* (11-20) CaScPt2Ga2 surface (space group P-3m1, No. 164), 8.7 Å thick layer: HSE12s mean density of states in a window of roughly ±0.2 eV centred on E_F 0.499 states/eV per atom
* LaMoO4 (space group C2/c, No. 15), S_O center (4-fold site), on 1 of 16 sublattice sites: DFT-HSE06 mean density of states in a window of roughly ±0.4 eV centred on E_F 0.003 states/eV per atom, M_tot per cell 4 μB, maximum local spin moment 0.535 μB
* (110) Mg2NF surface (space group I41/amd, No. 141), 5.9 Å thick layer: DFT-HSE06 γ_surf 2.08 J m⁻²
* InGa3Al3N7 (space group R3m, No. 160), neutral V_N center (site 4 of 7), 42 atoms per supercell, pure elements as reference: DFT-PBEsol E_f 4.75 eV
* β-ZnP2 (space group P21/c), B substituting for P (site 4 of 4), 1 in 16: DFT-PBEsol (remark: doubtful) ΔE_sub 2.27 eV
* Zr3Se2 (space group I4/mmm): DFT-HSE06 mean density of states in a window of roughly ±0.4 eV centred on E_F 0.283 states/eV per atom
* Ti3Ni2 (space group P4/mmm, No. 123): DFT-PBEsol average volume per atom 13.8 Å³ per atom
* (001) ScRhAs surface (space group Pnma, No. 62), 11.2 Å thick layer: SG4 work function φ 3.34 eV
* TiPt2Al (space group P4/mmm), (110) surface, 8.0 Å film: DFT-r2SCAN γ_surf 1.82 J m⁻²
* TaMn4Zn (space group F-43m, No. 216): DFT-r2SCAN (remark: doubtful) maximum local spin moment 1.020 μB
* ordered Sc0.25In0.375Ga0.375N (space group Cm, No. 8), neutral V_Ga center (site 1 of 3), 32 atoms per supercell, pure elements as reference: SCAN+rVV10 (remark: doubtful: it includes the strain energy of another functional's geometry) E_f 6.71 eV
* ZrNb2Pt (space group Ama2, No. 40): PET-OMAD-S (machine-learned potential) formation energy from the elements -0.48 eV atom⁻¹
* (101) LaCr2P2 surface (space group I4/mmm, No. 139), 10.7 Å thick layer: rev-vdW-DF2 (remark: doubtful) mean density of states in a window of roughly ±0.2 eV centred on E_F 0.778 states/eV per atom, degree of spin polarisation around E_F 6.80 %, maximum local spin moment 2.634 μB
* NbMoNi2Al4 (space group P-4m2, No. 115), neutral V_Mo center, calculated in a cell of 32 atoms: vdW-DF2 mean density of states in a window of roughly ±0.4 eV centred on E_F 0.816 states/eV per atom
* NbMo2Se6, neutral Se vacancy (next to 1 Mo and 2 Nb) in a sheet, 27-atom cell: DFT-HSE06 (remark: doubtful) E_vac − E_CBM 5.47 eV
* (001) Ti4SnTe8 surface (space group F-43m, No. 216), 11.2 Å thick layer: DFT-PBEsol γ_surf 0.28 J m⁻²
* (10-10) bismuth surface (space group P63/mmc, No. 194), 9.3 Å thick layer: DFT-r2SCAN work function φ 4.08 eV; vs observed: Bi (R-3m): work function 4.4 eV (average of many determinations)
* Ba2ScSnO6 (space group Fm-3m, No. 225): DFT-PBEsol mean density of states in a window of roughly ±0.4 eV centred on E_F 0.710 states/eV per atom
* (11-20) BaMgAgGa surface (space group R3m, No. 160), 4.7 Å thick layer: DFT-HSE06 (remark: doubtful: it includes the strain energy of another functional's geometry) γ_surf 0.61 J m⁻²
* HfIrCoAl (space group F-43m), neutral Ir vacancy, 32-atom cell: DFT-PBEsol mean density of states in a window of roughly ±0.4 eV centred on E_F 0.429 states/eV per atom, degree of spin polarisation around E_F 28.22 %, M_tot per cell 4.919 μB, maximum local spin moment 0.883 μB
* (110) Li2CaI4 surface (space group C2/m, No. 12), 13.0 Å thick layer: LAK (remark: doubtful: it includes the strain energy of another functional's geometry) γ_surf 0.23 J m⁻²
* FrPbSb (space group C2/m), Sn substituting for Sb, 1 in 12: DFT-r2SCAN mean density of states in a window of roughly ±0.4 eV centred on E_F 0.210 states/eV per atom
* (11-20) Sc4RhInGa2 surface (space group R-3m, No. 166), 7.1 Å thick layer: DFT-r2SCAN average nearest-neighbor distance 2.809 Å, vertical distance between the film's topmost and bottommost nuclei 5.616 Å, minimum atomic pair distance r_min 2.579 Å
* ordered inverse spinel zinc orthotitanate, P_Zn center (4-fold site), on 1 of 8 sublattice sites: LDA+U (remark: doubtful) calculated max. energy gap near E_F 1.127 eV; vs observed: undoped Zn2TiO4 (cubic inverse spinel, Fd-3m): optical gap 3.56 eV (direct Tauc plot, phase assigned within multiphase powder, diffuse reflectance Tauc plot)